r2SCAN predicts that an O atom (bonded to 1 In and 2 Ga; 1.65 Å from the defect) at an O vacancy (charge +2; the missing O was bonded to 3 Ga; nearest metals Ga at 1.6 Å, Ga at 2.0 Å, Ga at 2.1 Å, In at 2.9 Å and Ga at 3.6 Å) in a-In-Ga-O (cation ratio In:Ga = 1:5) (remark: such values missed their lab check; a learned potential made the glass) has a nuclear quadrupole coupling constant C_Q of ¹⁷O of 5.64 MHz and an asymmetry parameter η of the electric field gradient tensor of 0.27. HSE06 on r2SCAN geometries predicts that an O atom (bonded to 3 In; 3.80 Å from the defect) at an O vacancy holding one H (charge +1; as H on metal; the missing O was bonded to 1 In, 1 Ga and 1 Zn; nearest metals Ga at 1.8 Å, Zn at 2.0 Å, In at 2.2 Å, In at 3.3 Å and In at 3.7 Å) in amorphous phase of In-Ga-Zn-O with 10:1:1 cation stoichiometry (remark: such values missed their lab check; a learned potential made the glass; the structure isn't a minimum in HSE06) has a nuclear quadrupole coupling constant C_Q of ¹⁷O of 4.77 MHz. LAK on r2SCAN geometries gives an O atom (bonded to 3 In and 1 Zn; 2.69 Å from the defect) at an O vacancy with one H 2.1 Å away (charge -1; as H on metal; the missing O was bonded to 3 In; the metals nearest to the vacant site are In at 1.8 Å, In at 2.1 Å, In at 2.5 Å, In at 3.7 Å and In at 3.7 Å) in amorphous phase of In-Ga-Zn-O with 3:1:2 cation stoichiometry (remark: such values missed their lab check; a learned potential made the glass; the structure isn't a minimum in HSE06; it may ionize in a larger cell; metals trap two of the electrons, and in HSE06 such forms are almost never as stable as charge +1) a nuclear quadrupole coupling constant C_Q of ¹⁷O of 0.93 MHz. LAK on r2SCAN geometries predicts that an O atom (bonded to 2 Ga and 1 Zn; 3.31 Å from the defect) at an O vacancy (charge +2; the missing O was bonded to 1 Ga and 2 Zn; nearest metals Zn at 2.0 Å, Ga at 2.0 Å, Zn at 2.2 Å, Ga at 3.2 Å and Zn at 3.2 Å) in a-Ga-Zn-O (cation ratio Ga:Zn = 1:2) (remark: such values missed their lab check; a learned potential made the glass; includes a lasting rearrangement of the glass) has a nuclear quadrupole coupling constant C_Q of ¹⁷O of 4.75 MHz. HSE06 on r2SCAN geometries predicts that an O atom (bonded to 2 In and 1 Zn; 2.97 Å from the defect) at an O vacancy with one H 2.2 Å away (charge -1; as H on metal; the missing O was bonded to 1 In, 1 Ga and 2 Zn; the metals nearest to the vacant site are Zn at 1.4 Å, Ga at 1.5 Å, Zn at 2.0 Å, In at 2.4 Å and Zn at 3.4 Å) in amorphous phase of In-Ga-Zn-O with 4:2:3 cation stoichiometry (remark: such values missed their lab check; a learned potential made the glass; it may ionize in a larger cell; metals trap two of the electrons, and in HSE06 such forms are almost never as stable as charge +1) has a nuclear quadrupole coupling constant C_Q of ¹⁷O of 5.43 MHz. LAK on r2SCAN geometries gives an O atom (neighbours Zn at 1.99 Å (which has 4 O), In at 2.09 Å (4 O), In at 2.18 Å (5 O), In at 2.30 Å (5 O); 2.65 Å from the defect) at an O vacancy holding one H (charge +1; as H on metal; the missing O was bonded to 4 In; nearest metals In at 1.9 Å, In at 2.4 Å, In at 2.4 Å, In at 2.8 Å and Zn at 3.5 Å) in a-In-Zn-O (cation ratio In:Zn = 2:1) (remark: such values missed their lab check; a learned potential made the glass) a nuclear quadrupole coupling constant C_Q of ¹⁷O of -2.03 MHz and an asymmetry parameter η of the electric field gradient tensor of 0.62. r2SCAN gives an O atom (bonded to 2 Ga and 1 Zn; 3.94 Å from the defect) at an O vacancy holding two H (charge +2; as one H on metal and a hydroxyl; the missing O was bonded to 2 Ga and 1 Zn; nearest metals Ga at 1.6 Å, Zn at 2.7 Å, Ga at 2.8 Å, Ga at 2.8 Å and Ga at 3.1 Å) in amorphous phase of In-Ga-Zn-O with 1:2:1 cation stoichiometry (remark: such values missed their lab check; a learned potential made the glass) a nuclear quadrupole coupling constant C_Q of ¹⁷O of 4.39 MHz and an asymmetry parameter η of the electric field gradient tensor of 0.71. r2SCAN gives an O atom (bonded to 3 In; to 4 In without the defect; 1.88 Å from the defect) at interstitial H (charge +1; as a hydroxyl; nearest metals In at 2.6 Å, In at 2.6 Å, In at 2.6 Å, In at 2.8 Å and In at 3.4 Å) in a-In-Zn-O (cation ratio In:Zn = 5:1) (remark: such values missed their lab check; a learned potential made the glass) a nuclear quadrupole coupling constant C_Q of ¹⁷O of 3.43 MHz and an asymmetry parameter η of the electric field gradient tensor of 0.81. LAK on r2SCAN geometries predicts that an O atom (bonded to 1 In, 1 Ga and 2 Zn at 1.87 to 2.16 Å) in amorphous phase of In-Ga-Zn-O with 1:1:4 cation stoichiometry (pristine, quenched model 5) (remark: such values missed their lab check; a learned potential made the glass) has a nuclear quadrupole coupling constant C_Q of ¹⁷O of -2.32 MHz. LAK on r2SCAN geometries gives an O atom (bonded to 1 In, 1 Ga and 2 Zn; 3.75 Å from the defect) at an O vacancy with one H 2.6 Å away (charge -1; as H on metal; the missing O was bonded to 1 Ga and 3 Zn; the metals nearest to the vacant site are Ga at 1.5 Å, Zn at 1.7 Å, Zn at 1.8 Å, Zn at 3.0 Å and Ga at 3.3 Å) in amorphous In-Ga-Zn oxide (In:Ga:Zn = 1:3:2) (remark: such values missed their lab check; a learned potential made the glass; metals trap two of the electrons, and in HSE06 such forms are almost never as stable as charge +1; the sign means little, as η is near 1) a nuclear quadrupole coupling constant C_Q of ¹⁷O of -1.53 MHz. LAK on r2SCAN geometries predicts that an O atom (bonded to 4 Zn; 3.83 Å from the defect) at interstitial H (charge -1; as a hydroxyl; nearest metals Zn at 2.4 Å, Zn at 2.4 Å, Zn at 2.5 Å, Zn at 2.6 Å and Zn at 2.6 Å) in a-In-Zn-O (cation ratio In:Zn = 1:5) (remark: such values missed their lab check; a learned potential made the glass; it may ionize in a larger cell; metals trap two of the electrons, and in HSE06 such forms are almost never as stable as charge +1; includes a lasting rearrangement of the glass) has a nuclear quadrupole coupling constant C_Q of ¹⁷O of 1.87 MHz. r2SCAN predicts that an O atom (bonded to 4 In; 3.53 Å from the defect) at an O vacancy holding one H (charge +1; as H on metal; the missing O was bonded to 4 In; nearest metals In at 2.1 Å, In at 2.2 Å, In at 2.3 Å, In at 2.8 Å and In at 3.8 Å) in amorphous phase of In-Ga-Zn-O with 4:1:1 cation stoichiometry (remark: such values missed their lab check; a learned potential made the glass) has a nuclear quadrupole coupling constant C_Q of ¹⁷O of -3.05 MHz and an asymmetry parameter η of the electric field gradient tensor of 0.65. LAK on r2SCAN geometries predicts that an O atom (bonded to 3 Zn; 4.00 Å from the defect) at an O vacancy with two H 3.6 and 3.9 Å away (charge +2; as one H on metal and a hydroxyl; the missing O was bonded to 1 In and 3 Zn; the metals nearest to the vacant site are Zn at 1.7 Å, Zn at 2.2 Å, Zn at 2.2 Å, In at 2.5 Å and Zn at 3.0 Å) in amorphous phase of In-Ga-Zn-O with 2:1:3 cation stoichiometry (remark: such values missed their lab check; a learned potential made the glass) has a nuclear quadrupole coupling constant C_Q of ¹⁷O of -1.97 MHz. LAK on r2SCAN geometries predicts that an O atom (bonded to 2 In and 1 Ga; 3.00 Å from the defect) at an O vacancy (charge 0; the missing O was bonded to 2 In and 1 Ga; nearest metals Ga at 1.6 Å, In at 1.9 Å, In at 2.6 Å, Ga at 3.1 Å and In at 3.6 Å) in a-In-Ga-O (cation ratio In:Ga = 2:1) (remark: such values missed their lab check; a learned potential made the glass) has a nuclear quadrupole coupling constant C_Q of ¹⁷O of 5.34 MHz. r2SCAN gives an O atom (bonded to 3 In and 1 Ga; 3.96 Å from the defect) at interstitial H (charge -1; as H on metal; nearest metals In at 1.8 Å, In at 1.9 Å, Zn at 2.7 Å, Zn at 3.4 Å and In at 3.4 Å) in amorphous phase of In-Ga-Zn-O with 5:1:3 cation stoichiometry (remark: such values missed their lab check; a learned potential made the glass; usually not the lowest form at this charge; includes a lasting rearrangement of the glass) a nuclear quadrupole coupling constant C_Q of ¹⁷O of -3.14 MHz and an asymmetry parameter η of the electric field gradient tensor of 0.79. HSE06 on r2SCAN geometries gives an O atom (bonded to 2 In and 2 Zn; 3.17 Å from the defect) at an O vacancy (charge 0; the missing O was bonded to 3 In and 1 Zn; nearest metals Zn at 1.6 Å, In at 2.1 Å, In at 2.3 Å, In at 2.8 Å and In at 2.9 Å) in amorphous phase of In-Ga-Zn-O with 5:1:6 cation stoichiometry (remark: such values missed their lab check; a learned potential made the glass) a nuclear quadrupole coupling constant C_Q of ¹⁷O of 2.31 MHz. HSE06 on r2SCAN geometries gives an O atom (bonded to 2 Ga and 1 Zn; 3.10 Å from the defect) at an O vacancy (charge 0; the missing O was bonded to 1 In, 1 Ga and 1 Zn; nearest metals Ga at 1.5 Å, In at 1.6 Å, Zn at 2.2 Å, Ga at 3.3 Å and Ga at 3.6 Å) in amorphous In-Ga-Zn oxide (In:Ga:Zn = 1:4:1) (remark: such values missed their lab check; a learned potential made the glass) a nuclear quadrupole coupling constant C_Q of ¹⁷O of 6.25 MHz. LAK on r2SCAN geometries predicts that an O atom (bonded to 1 In and 2 Ga at 1.85 to 2.11 Å) in a-In-Ga-O (cation ratio In:Ga = 1:2) (pristine, quenched model 4) (remark: such values missed their lab check; a learned potential made the glass) has a nuclear quadrupole coupling constant C_Q of ¹⁷O of 5.07 MHz. HSE06 on r2SCAN geometries predicts that an O atom (bonded to 4 Zn; 2.98 Å from the defect) at an O vacancy holding one H (charge +1; as H on metal; the missing O was bonded to 4 Zn; nearest metals Zn at 1.8 Å, Zn at 1.9 Å, Zn at 2.6 Å, Zn at 2.7 Å and Zn at 3.1 Å) in a-Ga-Zn-O (cation ratio Ga:Zn = 1:5) (remark: such values missed their lab check; a learned potential made the glass) has a nuclear quadrupole coupling constant C_Q of ¹⁷O of -1.76 MHz. r2SCAN gives an O atom (bonded to 1 Ga and 2 Zn; 2.74 Å from the defect) at an O vacancy holding one H (charge -1; as H on metal; the missing O was bonded to 2 Ga and 2 Zn; nearest metals Ga at 1.7 Å, Zn at 2.1 Å, Ga at 2.3 Å, Zn at 2.4 Å and Zn at 2.8 Å) in a-Ga-Zn-O (cation ratio Ga:Zn = 1:1) (remark: such values missed their lab check; a learned potential made the glass; it may ionize in a larger cell; metals trap two of the electrons) a nuclear quadrupole coupling constant C_Q of ¹⁷O of 4.53 MHz and an asymmetry parameter η of the electric field gradient tensor of 0.84. r2SCAN gives an O atom (bonded to 2 In and 1 Ga; 3.75 Å from the defect) at interstitial H (charge -1; as H on metal; nearest metals In at 2.0 Å, In at 2.1 Å, In at 2.1 Å, In at 2.4 Å and In at 4.0 Å) in a-In-Ga-O (cation ratio In:Ga = 3:1) (remark: such values missed their lab check; a learned potential made the glass; usually not the lowest form at this charge) a nuclear quadrupole coupling constant C_Q of ¹⁷O of 5.36 MHz and an asymmetry parameter η of the electric field gradient tensor of 0.41. HSE06 on r2SCAN geometries predicts that an O atom (bonded to 2 In and 1 Ga; 3.75 Å from the defect) at an O vacancy holding one H (charge -1; as H on metal; the missing O was bonded to 3 In; nearest metals In at 1.7 Å, In at 1.8 Å, In at 2.2 Å, Zn at 3.1 Å and In at 3.2 Å) in InGaZnO4 in the amorphous phase (remark: such values missed their lab check; a learned potential made the glass; it may ionize in a larger cell; metals trap two of the electrons, and in HSE06 such forms are almost never as stable as charge +1) has a nuclear quadrupole coupling constant C_Q of ¹⁷O of 6.04 MHz. LAK on r2SCAN geometries predicts that an O atom (bonded to 1 In and 2 Ga; 2.95 Å from the defect) at an O vacancy with one H 3.4 Å away (charge -1; as H on metal; the missing O was bonded to 1 Ga and 3 Zn; the metals nearest to the vacant site are Zn at 1.5 Å, Ga at 1.6 Å, Zn at 2.8 Å, Zn at 3.3 Å and Zn at 3.4 Å) in amorphous phase of In-Ga-Zn-O with 1:1:2 cation stoichiometry (remark: such values missed their lab check; a learned potential made the glass; metals trap two of the electrons, and in HSE06 such forms are almost never as stable as charge +1) has a nuclear quadrupole coupling constant C_Q of ¹⁷O of 5.46 MHz. r2SCAN gives an O atom (bonded to 2 In, 1 Ga and 1 Zn; to 1 In, 1 Ga and 1 Zn without the defect; 2.66 Å from the defect) at an O vacancy holding one H (charge -1; as H on metal; the missing O was bonded to 2 In and 1 Ga; nearest metals Ga at 1.6 Å, In at 1.6 Å, In at 2.8 Å, Ga at 3.2 Å and Zn at 3.5 Å) in amorphous phase of In-Ga-Zn-O with 2:1:2 cation stoichiometry (remark: such values missed their lab check; a learned potential made the glass; it may ionize in a larger cell; metals trap two of the electrons, and in HSE06 such forms are almost never as stable as charge +1) a nuclear quadrupole coupling constant C_Q of ¹⁷O of 1.14 MHz and an asymmetry parameter η of the electric field gradient tensor of 0.58. r2SCAN predicts that an O atom (bonded to 2 Ga and 1 Zn; to 3 Ga without the defect; 3.43 Å from the defect) at interstitial H (charge -1; as a hydroxyl; nearest metals Ga at 2.4 Å, Zn at 2.5 Å, Zn at 2.5 Å, Ga at 2.6 Å and Ga at 2.7 Å) in a-Ga-Zn-O (cation ratio Ga:Zn = 5:1) (remark: such values missed their lab check; a learned potential made the glass; metals trap two of the electrons; includes a lasting rearrangement of the glass; the sign means little, as η is near 1) has a nuclear quadrupole coupling constant C_Q of ¹⁷O of 2.85 MHz and an asymmetry parameter η of the electric field gradient tensor of 0.99. HSE06 on r2SCAN geometries predicts that an O atom (bonded to 2 In and 1 Ga; to 2 In and 2 Ga without the defect; 2.44 Å from the defect) at an O vacancy holding two H (charge 0; as two H on metals; the missing O was bonded to 2 In and 2 Ga; nearest metals Ga at 2.2 Å, In at 2.3 Å, In at 2.4 Å, Ga at 2.5 Å and In at 3.4 Å) in amorphous phase of In-Ga-Zn-O with 2:3:1 cation stoichiometry (remark: such values missed their lab check; a learned potential made the glass; the sign means little, as η is near 1) has a nuclear quadrupole coupling constant C_Q of ¹⁷O of -3.72 MHz. HSE06 on r2SCAN geometries predicts that an O atom (bonded to 2 In and 2 Ga; 2.78 Å from the defect) at an O vacancy holding one H (charge +1; as H on metal; the missing O was bonded to 1 In and 2 Ga; nearest metals Ga at 1.9 Å, Ga at 2.2 Å, In at 2.8 Å, In at 3.4 Å and In at 3.5 Å) in amorphous phase of In-Ga-Zn-O with 3:1:1 cation stoichiometry (remark: such values missed their lab check; a learned potential made the glass) has a nuclear quadrupole coupling constant C_Q of ¹⁷O of 2.76 MHz. HSE06 on r2SCAN geometries gives an O atom (bonded to 2 In and 2 Zn; 3.32 Å from the defect) at an O vacancy (charge +2; the missing O was bonded to 1 In and 3 Zn; nearest metals Zn at 2.1 Å, Zn at 2.1 Å, In at 2.5 Å, Zn at 2.8 Å and In at 3.3 Å) in a-In-Zn-O (cation ratio In:Zn = 1:3) (remark: such values missed their lab check; a learned potential made the glass) a nuclear quadrupole coupling constant C_Q of ¹⁷O of -2.69 MHz. LAK on r2SCAN geometries gives an O atom (bonded to 3 Ga at 1.86 to 1.95 Å) in Ga2O3 in the amorphous phase (pristine, quenched model 8) (remark: such values missed their lab check; a learned potential made the glass) a nuclear quadrupole coupling constant C_Q of ¹⁷O of 5.76 MHz. r2SCAN predicts that an O atom (bonded to 2 In and 3 Zn; 2.53 Å from the defect) at interstitial H (charge -1; as H on metal; nearest metals Zn at 1.6 Å, In at 1.9 Å, Zn at 2.1 Å, Zn at 2.6 Å and Zn at 3.2 Å) in a-In-Zn-O (cation ratio In:Zn = 1:2) (remark: such values missed their lab check; a learned potential made the glass; usually not the lowest form at this charge) has a nuclear quadrupole coupling constant C_Q of ¹⁷O of 1.17 MHz and an asymmetry parameter η of the electric field gradient tensor of 0.59. LAK on r2SCAN geometries predicts that an O atom (bonded to 4 In; 2.70 Å from the defect) at an O vacancy holding two H (charge 0; as two H on metals; the missing O was bonded to 4 In; nearest metals In at 2.0 Å, In at 2.2 Å, In at 2.3 Å, In at 2.4 Å and In at 3.3 Å) in In2O3 in the amorphous phase (remark: such values missed their lab check; a learned potential made the glass) has a nuclear quadrupole coupling constant C_Q of ¹⁷O of -1.66 MHz. HSE06 on r2SCAN geometries gives an O atom (bonded to 1 In, 1 Ga and 1 Zn; 2.27 Å from the defect) at an O vacancy with one H 2.2 Å away (charge -1; as H on metal; the missing O was bonded to 1 In and 2 Ga; the metals nearest to the vacant site are Ga at 1.0 Å, Ga at 1.8 Å, In at 2.7 Å, In at 3.0 Å and Zn at 3.4 Å) in amorphous phase of In-Ga-Zn-O with 2:1:1 cation stoichiometry (remark: such values missed their lab check; a learned potential made the glass; metals trap two of the electrons, and in HSE06 such forms are almost never as stable as charge +1) a nuclear quadrupole coupling constant C_Q of ¹⁷O of 2.00 MHz.